Task: estimate the DFT-r2SCAN result for Mn9Fe4Ga11 (Cmmm, no. 65).
Answer: 3d orbital population per Mn atom (occupied states) 5.7, mean energy of the filled manganese 3d states measured from the Fermi level -2.72 eV, 3d orbital population per Fe atom (occupied states) 6.8, mean energy of the filled iron 3d states measured from the Fermi level -2.71 eV, 4s orbital population per Ga atom (occupied states) 1.1 and mean energy of the filled gallium 4s states measured from the Fermi level -7.44 eV

Q: What does r2SCAN+rVV10 give for C6H6KNaO7 (P-1)?
A: The 3p orbital population per K atom (occupied states) is 6.0, the occupied K 3p band center relative to the valence band maximum is -11.14 eV, the 1s orbital population per H atom (occupied states) is 0.6, the occupied H 1s band center relative to the valence band maximum is -5.23 eV, the 2p orbital population per C atom (occupied states) is 2.3 and the occupied C 2p band center relative to the valence band maximum is -5.12 eV.

Task: estimate the DFT-r2SCAN result for CaAg2Ga2 (P4/nmm, no. 129).
Answer: 4d orbital population per Ag atom (occupied states) 9.7, mean energy of the filled silver 4d states measured from the Fermi level -5.38 eV, 4s orbital population per Ga atom (occupied states) 1.4, mean energy of the filled gallium 4s states measured from the Fermi level -6.31 eV, 4p orbital population per Ga atom (occupied states) 2.6 and mean energy of the filled gallium 4p states measured from the Fermi level -2.59 eV

Q: What does r2SCAN+U give for K2CoSi3O8 (P1, no. 1)?
A: The 2p orbital population per O atom (occupied states) is 5.2 and the occupied O 2p band center relative to the valence band maximum is -3.94 eV.

Q: What does DFT-r2SCAN give for La2Zn3InAl4 (P-4m2, no. 115)?
A: The 5s orbital population per In atom (occupied states) is 1.0, the mean energy of the filled indium 5s states measured from the Fermi level is -6.76 eV, the 5p orbital population per In atom (occupied states) is 2.4, the mean energy of the filled indium 5p states measured from the Fermi level is -3.53 eV, the 3p orbital population per Al atom (occupied states) is 2.5 and the mean energy of the filled aluminum 3p states measured from the Fermi level is -2.92 eV.

Q: What does DFT-r2SCAN give for WCrSi4 (P4/mmm)?
A: The 5d orbital population per W atom (occupied states) is 5.5, the mean energy of the filled tungsten 5d states measured from the Fermi level is -3.42 eV, the 3d orbital population per Cr atom (occupied states) is 5.6, the mean energy of the filled chromium 3d states measured from the Fermi level is -2.30 eV, the 3p orbital population per Si atom (occupied states) is 2.7 and the mean energy of the filled silicon 3p states measured from the Fermi level is -5.20 eV.

Q: What does r2SCAN+U give for Cu2InF6 (Pnnm, no. 58)?
A: The 2p orbital population per F atom (occupied states) is 5.6 and the occupied F 2p band center relative to the valence band maximum is -5.83 eV.

Q: What does DFT-r2SCAN give for YPd3Pt2 (R-3m, no. 166)?
A: The 4d orbital population per Y atom (occupied states) is 2.0, the mean energy of the filled yttrium 4d states measured from the Fermi level is -3.16 eV, the 4d orbital population per Pd atom (occupied states) is 9.3, the mean energy of the filled palladium 4d states measured from the Fermi level is -2.63 eV, the 5d orbital population per Pt atom (occupied states) is 9.0 and the mean energy of the filled platinum 5d states measured from the Fermi level is -3.00 eV.

Task: estimate the r2SCAN+U result for MgVBO4 (Cmcm).
Answer: 3d orbital population per V atom (occupied states) 3.1, occupied V 3d band center relative to the valence band maximum -2.12 eV, 2p orbital population per B atom (occupied states) 1.0, occupied B 2p band center relative to the valence band maximum -6.63 eV, 2p orbital population per O atom (occupied states) 5.1 and occupied O 2p band center relative to the valence band maximum -4.37 eV

Task: estimate the DFT-r2SCAN result for In14BiSb (Amm2).
Answer: 6p orbital population per Bi atom (occupied states) 3.0, mean energy of the filled bismuth 6p states measured from the Fermi level -2.80 eV, 5s orbital population per Sb atom (occupied states) 1.7, mean energy of the filled antimony 5s states measured from the Fermi level -8.83 eV, 5p orbital population per Sb atom (occupied states) 3.2 and mean energy of the filled antimony 5p states measured from the Fermi level -2.82 eV

Q: What does r2SCAN+rVV10 give for CsTl4Sb2 (Cmmm, no. 65)?
A: The 5p orbital population per Cs atom (occupied states) is 6.0, the mean energy of the filled cesium 5p states measured from the Fermi level is -9.26 eV, the 6s orbital population per Tl atom (occupied states) is 1.7, the mean energy of the filled thallium 6s states measured from the Fermi level is -5.82 eV, the 6p orbital population per Tl atom (occupied states) is 1.4 and the mean energy of the filled thallium 6p states measured from the Fermi level is -3.46 eV.

Task: estimate the r2SCAN+U result for NaFeCr2O8 (C2/m, no. 12).
Answer: 3d orbital population per Fe atom (occupied states) 5.6, occupied Fe 3d band center relative to the valence band maximum -5.69 eV, 3d orbital population per Cr atom (occupied states) 3.9, occupied Cr 3d band center relative to the valence band maximum -3.80 eV, 2p orbital population per O atom (occupied states) 4.7 and occupied O 2p band center relative to the valence band maximum -2.36 eV

Q: What does DFT-r2SCAN give for YMgAl4 (Immm)?
A: The 4d orbital population per Y atom (occupied states) is 2.5, the mean energy of the filled yttrium 4d states measured from the Fermi level is -2.05 eV, the 3p orbital population per Al atom (occupied states) is 2.4 and the mean energy of the filled aluminum 3p states measured from the Fermi level is -3.04 eV.

Task: estimate the DFT-r2SCAN result for Mg2Ir5ZnP2 (P4/mbm, no. 127).
Answer: 5d orbital population per Ir atom (occupied states) 8.2, mean energy of the filled iridium 5d states measured from the Fermi level -3.35 eV, 3d orbital population per Zn atom (occupied states) 9.9, mean energy of the filled zinc 3d states measured from the Fermi level -7.52 eV, 3p orbital population per P atom (occupied states) 3.5 and mean energy of the filled phosphorus 3p states measured from the Fermi level -6.79 eV

Task: estimate the DFT-r2SCAN result for Ti3Rh2Zn3 (P-62m, no. 189).
Answer: 3d orbital population per Ti atom (occupied states) 3.0, mean energy of the filled titanium 3d states measured from the Fermi level -2.07 eV, 4d orbital population per Rh atom (occupied states) 8.4, mean energy of the filled rhodium 4d states measured from the Fermi level -3.48 eV, 3d orbital population per Zn atom (occupied states) 10 and mean energy of the filled zinc 3d states measured from the Fermi level -7.30 eV

Task: estimate the r2SCAN+rVV10 result for C20H20O6 (P-1, no. 2).
Answer: 2p orbital population per C atom (occupied states) 2.7, occupied C 2p band center relative to the valence band maximum -5.05 eV, 1s orbital population per H atom (occupied states) 0.7, occupied H 1s band center relative to the valence band maximum -5.83 eV, 2p orbital population per O atom (occupied states) 4.4 and occupied O 2p band center relative to the valence band maximum -4.71 eV